First-principles data

Ag5Au5Ga2 (C2/m) by r²SCAN => formation energy from the elements -0.1 eV/atom
Pd4AuTe8 (R-3m) by r2SCAN+rVV10 => imaginary dielectric function ε_2 (interband only) at 0.5 eV 53, imaginary dielectric function ε_2 (interband only) at 0.75 eV 46, imaginary dielectric function ε_2 (interband only) at 1 eV 38, imaginary dielectric function ε_2 (interband only) at 1.25 eV 38, imaginary dielectric function ε_2 (interband only) at 1.5 eV 27, imaginary dielectric function ε_2 (interband only) at 2 eV 15
Ti3Nb2In2 (C2/m) by r²SCAN => titanium 3d density of states at the Fermi energy per eV per titanium atom 0.73, niobium 4d density of states at the Fermi energy per eV per niobium atom 0.56, indium 5s density of states at the Fermi energy per eV per indium atom 0.017, indium 5p density of states at the Fermi energy per eV per indium atom 0.23
Ni2Rh5Ir2 (P-1) by r²SCAN => density of states at the Fermi energy 1.20 per eV per atom
Ti3Pd4Au (Pmma) by r²SCAN => density of states at the Fermi energy 0.63 per eV per atom
Mn5Pd6Au (Immm) by r²SCAN => absolute value of the spin moment μ_S at the Mn site (SOC included) 4.14 μB
CaCu(AsO4)(OH) (calcium copper arsenate hydroxide) (P2_12_12_1) by r2SCAN+U => T_CW 5.3 K
ZrTiMoPd (F-43m) by r²SCAN => spectral position of the reflectivity minimum 530 nm, R_min at the reflectivity dip 52 %
BaPt4B (P6/mmm) by r²SCAN => imaginary dielectric function ε_2 (interband only) at 0.5 eV 36, imaginary dielectric function ε_2 (interband only) at 0.75 eV 31, imaginary dielectric function ε_2 (interband only) at 1 eV 31, imaginary dielectric function ε_2 (interband only) at 1.25 eV 32, imaginary dielectric function ε_2 (interband only) at 1.5 eV 31, imaginary dielectric function ε_2 (interband only) at 2 eV 19
Rb2Pt(CO3)2 (C2/m) by HSE06 => computed band-gap energy 3.2 eV
Cs2PtP2 (Cmcm) by r2SCAN+rVV10 => smallest phosphorus–phosphorus separation d_min 2.18 Å, minimum Pt–P interatomic distance 2.40 Å, minimum Cs–Pt interatomic distance 3.50 Å, minimum Cs–P interatomic distance 3.54 Å
HgCrTeO6 (C2/c) by r²SCAN => electron mass parallel to the b-axis 7.4 mₑ, CB effective mass m_e* at 15° from the a* direction 14 mₑ, electron mass 15° off the c-axis 48 mₑ
K3ScNp2O9 (P-3m1) by r²SCAN => conduction-band density-of-states effective mass 7.0 mₑ, 300 K effective density of conduction-band states N_C 4.6e+20 per cm³, splitting between the lowest CB and the next like-spin CB 0.00 eV, m_dh* 44 mₑ, effective density of states in the valence band at 300 K 7.4e+21 per cm³, valence-band separation E_v1 − E_v2 within the VBM spin channel 0.34 eV
ScFeAl (Amm2) by r²SCAN => formation energy from the elements -0.4 eV/atom
Gd3OSF5 (Pm) by r²SCAN => m_h* (∥ b) 0.88 mₑ, m_h* (3° from c) 7.3 mₑ, hole effective mass at 3 degrees from the direction perpendicular to the bc plane 42 mₑ
MgNiRuP2 (I-4m2) by r²SCAN => avg. Bader vol. (Mg) 6.0 Å^3, avg. Bader vol. (Ni) 12.2 Å^3, avg. Bader vol. (Ru) 17.6 Å^3, avg. Bader vol. (P) 16.9 Å^3